We ran r²SCAN on HSE06 geometries on a pair made of the Cu interstitial and In replacing Hf in m-HfO2 (charge +1, spin 1/2, about C1 symmetry, nucleus: Cu with 4 O at 1.90 to 1.93 Å, 1 In at 2.51 Å and 1 Hf at 2.58 Å, part of the defect and with the most spin) and found that its net spin on the atom (in its Voronoi cell) is 0.578 electrons.
When a single Pd adatom at a type-A step edge (square microfacet) of Ir(111) is calculated with PBEsol (remark: the same calculation in r2SCAN+rVV10 missed its lab check on barriers), the hopping barrier on the upper terrace is 0.199 eV, the hopping barrier along the step's foot is 0.705 eV, the barrier for descending the step by a hop, from its upper edge is 0.486 eV and the Ehrlich-Schwoebel barrier by a hop (descent saddle less terrace saddle) is 0.178 eV.
When Si replacing Zr in ZrO2 (P4_2/nmc, tetragonal) (using elemental reference phases for the atomic chemical potentials) is calculated with HSE06 (remark: a hybrid suits this metal reservoir poorly; not checked against measurements), the formation energy with Fermi level at valence band top (charge -2) is 14.20 eV.
When the polar Pca2₁ phase of Hf0.5Zr0.5O2 with 6.25 cat.% Al and 6.25 cat.% Ta ((001) thin film under 0% epitaxial strain, equal biaxial, one Hf14Zr14Al2Ta2O64 SQS supercell, single-domain, Cartesian 1 along the longest lattice vector of the polar cell, 3 along +P with fluorite as the zero of polarization) is calculated with LDA (remark: not checked against measurements), the elastic constant C11 is 381 GPa, the elastic constant C22 is 397 GPa, the elastic constant C33 is 391 GPa, the elastic constant C23 is 137 GPa, the elastic constant C13 is 119 GPa and the elastic constant C12 is 151 GPa.
We ran PBEsol + Kubo-Greenwood on antisite mixing between the sublattices of ScAl (Pm-3m, cubic) (chemical long-range order 0.75 (1 ordered, 0 random), started with aligned moments, static atoms, averaged over all directions) (remark: not checked against measurements; relaxed without spin) and found that its residual resistivity of one spin channel alone (spin parallel to the starting moments) is 310 μΩ cm and its residual resistivity of one spin channel alone (spin antiparallel to the starting moments) is 300 μΩ cm.
When a surface Zn atom (bonded to 3 O, and to O of the adsorbate; 1.3 Å below the adsorbate-free surface's top heavy atom; one of 2 alike) beside intact adsorbed CO2 on hydroxylated w-ZnO(0001) with a bridging OH coverage of 5.6 nm⁻² (adsorbed at a surface density of 0.92 × 10¹⁴ per cm²) is calculated with HSE06 ΔSCF on r²SCAN+rVV10 geometries (remark: the slab has an unscreened polarization field; the slab's own field lowers the top's lines by roughly 0.2 eV against the substrate's; its calibration, in a metal, may not carry over; a bond of the surface opens), the core-level Zn 2p3/2 binding energy (from the vacuum level of the adsorbate-free surface, calibrated to one measured line) is 1024.23 eV.
We ran RPBE on F at the Σ19 (116)[1-10] STGB in bcc W (A = 0.62 nm² per solute) (remark: only its sign in r2SCAN was checked against measurements) and found that its Rice-Wang change in the work of separation per solute atom (negative if embrittling) (solute at its most stable site on either fracture surface) is -3.55 eV.
When the polar Pca2₁ phase of Hf0.5Zr0.5O2 with 6.25 cat.% Ge and 6.25 cat.% Ce (zero stress, single Hf14Zr14Ge2Ce2O64 SQS cell, homogeneous polarization switching with polar and spacer layers interchanged) is calculated with r2SCAN (remark: the same calculation in r2SCAN+rVV10 missed its lab check; another path to the same state is lower; real films switch at far lower fields), the intrinsic coercive field from the path's steepest slope (forward) is 6.9 MV/cm and the intrinsic coercive field from the path's steepest slope (backward) is 9.2 MV/cm.
We ran r²SCAN+rVV10 on the removal of one surface atom as GaCl3(g) on Cl-covered GaAs(110) at a coverage of 17.7 Cl atoms/nm², starting from the clean surface (simulation cell with a 1.35 nm² cross-section parallel to the surface) (remark: not checked against measurements; a rebuilt layer, which a real surface needn't reach; an upper bound) and found that its removal energy (at the easiest site found, with any ligands taken from the surface) is 0.83 eV.
When aqueous-phase scission of the gallium–nitrogen bond in Ga(OH)F(H2O)-NHGa(OH)2(H2O) (a molecular model for GaN) by HF (with 3 extra explicit water molecules and 1 M etchant, route where the new group first attaches to the metal) is calculated with LC-ωPBE-D3(BJ)/SMD//B3LYP-D4 (remark: this method missed its lab check; the metal has fewer neighbors than in many solids, so may react far more easily than its film; the metal may hold too few waters; ωB97M-V's barriers on metals are below measured ones; forms with a further bridge, which can be much lower, were left out), the Gibbs energy barrier at 25 °C (largest rise from the reactants or any minimum reached first) is 65.9 kJ/mol and the log10 of the Eyring rate per bond in s⁻¹ (25 °C, 1 mol/L of etchant) is 1.2.
When the reaction Ti(N(CH3)2)3Cp(g) + 2 SiH3Cl(g) → TiSi(s) + 3 CH3NCH2(g) + SiCl2(g) + 5/2 C2H4(g) + 2 H2(g) is calculated with ωB97M(2) with measured sublimation enthalpies and rev-vdW-DF2's formation energy of the solid (remark: the same calculation in ωB97M-V missed its lab check), the reaction enthalpy at 298 K is 5.10 eV.
When a pair made of the H interstitial and F replacing O in low quartz (SiO2) (total magnetic moment 0 μB for q = +2 and 1 μB for q = +1, metastable configuration at q = +1) is calculated with r2SCAN (remark: one charge is never the lowest (negative U); the pair isn't bound at some charges; one vibration describes it poorly; such values missed their lab check), the Huang Rhys factor (charge +2, from the geometry of charge +1) is 78, the effective phonon energy (charge +2, along the +2/+1 configuration coordinate) is 32 meV and the effective phonon energy (charge +1, along the +2/+1 configuration coordinate) is 18 meV.